Simulation summary

r2SCAN+rVV10 predicts that the reaction aniline → C6H6N* + H* (by C-H scission) on (0001) surface of ruthenium with all fcc hollow sites occupied by hydrogen atoms (1.01 nm² cell) has a dTS(C–H) of the bond cleaved in the reaction of 1.72 angstrom and a lower bound on the imaginary frequency of the transition state of 368 1/cm. r2SCAN+rVV10 gives the reaction PhNMe2 → C8H10N* + H* (by C-H scission; PhNMe2 = N,N-dimethylaniline) on clean Mo(110) surface (1.12 nm² cell) a dTS(C–H) of the bond cleaved in the reaction of 1.46 angstrom, a lower bound on the imaginary frequency of the transition state of 832 1/cm and a ΔZPE‡ relative to the separated reactants of -0.28 eV.